compound, system, functional, remark, thermodynamic transition level ε(+1/0) relative to the valence band maximum of amorphous Si3N4 [eV]
interstitial chlorine near the interface of SiO2 on Si3N4, "on the a-SiO2 side, 2.5 Å from interface 2, bonds: 1 N at charge +1, 1 Si at charge -1", TASK, one site in one model; one charge is only metastable; its depth differs with its charge; the same calculation in HSE06 missed its lab check, -0.31